First-principles data

[HISS] Hg4Zn2SeTe5 (Cm): average volume per atom = 31.5 Å^3/atom
[r2SCAN] Sr2CrNbO6 (C2/m), +3% uniaxial strain along [010], other dimensions held (remark: not the ground state): net spin moment = 0.30 μ_B/atom
[LDA] ZnCd2Se3 (I2_12_12_1): density of states N(E) averaged over approximately EF ± 0.4 eV = 0.078 states/eV per atom
[LDA] Zr2CuAs4 (P-4m2): elastic modulus C33 = 145.1 GPa, elastic modulus C44 = 71.45 GPa, VRH Poisson's ratio = 0.297, longitudinal sound speed in the polycrystalline material = 5.286 km/s, vt (polycrystal) = 2.839 km/s, θD from elastic constants = 362.6 K
[PBEsol] Hg6SSe5 (P3m1): minimum optical phonon frequency ω_min at the Γ point (imaginary modes negative) = 16.23 cm-1, lattice thermal conductivity (κxx + κyy + κzz)/3 at 300 K = 0.801 W/m-K, κph(300 K) perpendicular to the c axis = 0.761 W/m-K, average lattice thermal conductivity of the isotopically pure crystal at 300 K = 0.802 W/m-K
[HSE06] Zr2TiGeO8 (Imm2): average volume per atom = 11.3 Å^3/atom
[HSE06] AuRhO2 (P63/mmc): conduction-band effective mass = 0.57 mₑ
[HSE06] MgScZr (P4/nmm): density of states N(E) averaged over approximately EF ± 0.2 eV = 0.562 states/eV per atom
[r2SCAN] Sr4SeTe3 (Cmmm) (remark: doubtful): conduction-band effective mass = 0.36 mₑ
[rSCAN] LiTiRhPb (F-43m) (remark: doubtful): conduction-band effective mass = 4.67 mₑ
[HSE06] Ga2SbBi (I-42d): average volume per atom = 30.4 Å^3/atom
[HSE06] BaLaZr2O5 (P4/mmm), lattice fixed to that of BaLaTi2O5: computed bandgap energy = 0.00 eV
[revTPSS] LiCu3 (Pmm2) (remark: doubtful: it includes the strain energy of another functional's geometry): enthalpy of formation = 0.03 eV atom⁻¹
[PET-OMAD-S (machine-learned potential)] In7P6Sb (R3m): Voigt–Reuss–Hill shear modulus = 25.49 GPa, VRH-averaged elastic modulus E = 67.00 GPa, elastic modulus C11 = 100.5 GPa, elastic modulus C12 = 43.38 GPa, elastic modulus C13 = 35.61 GPa, elastic modulus C33 = 111.0 GPa
[PET-MAD-S 1.6 (machine-learned potential)] cristobalite-like GeSe2 (I-42d): lattice thermal conductivity (κxx + κyy + κzz)/3 at 300 K = 4.282 W/m-K, κph(300 K) perpendicular to the c axis = 3.795 W/m-K, lattice thermal conductivity parallel to c (300 K) = 5.255 W/m-K, average lattice thermal conductivity of the isotopically pure crystal at 300 K = 4.439 W/m-K
[r²SCAN+D3(BJ)] Ag2Ga2S3Se (R3m): density ρ = 4.675 g cm⁻³, average nearest-neighbor distance = 2.376 angstrom, cell parameter a = 3.854 angstrom, lattice parameter c = 43.94 angstrom, average distance from the Ag site to its 4 nearest neighbors = 2.455 angstrom